First-principles data

DFT (r2SCAN) run on Pd3 S1 (Cmcm, No. 63) finished: shear modulus of elasticity = 42 GPa, Young's modulus = 114 GPa
r2SCAN+rVV10 run on O7 Ru1 V2 (Cmcm, No. 63) finished: atomic volume = 13.7 A^3/atom
r2SCAN+rVV10 run on S8 Sb2 Sc2 Sn1 (C2/m, No. 12), (20-1) facet finished: surface energy γ = 0.33 J/m²
r2SCAN+rVV10 run on Hg1 K3 N5 O11 (Pnma, No. 62) finished: shear modulus of elasticity = 11 GPa, Young's modulus = 29 GPa
DFT (r2SCAN) run on Ge2TcO6 (P-31m), (10-11) surface (remark: may be polar) finished: surface energy γ = 1.77 J/m²
DFT (r2SCAN) run on B20 CoSi (P2_13, No. 198), (210) facet, treated as non-magnetic finished: E_vac − EF = 4.88 eV [experimental value: CoSi (P213): work function 4.87 eV (polycrystal)]
DFT (r2SCAN) run on Na4 Sn1 Te4 (P-42_1c, No. 114) finished: B0 = 17 GPa
a photovoltaic cell's simulation (drift-diffusion, with HSE06's gap and AMSET on r2SCAN's bands) run on O1 Sn1 (Pmn2_1, No. 31) finished: PCE under the lamp = 1.5 %, fill factor (FF) under the lamp = 80 %, short-circuit current per unit incident power under lamp illumination = 21 mA/W, Voc (lamp illumination) = 0.93 V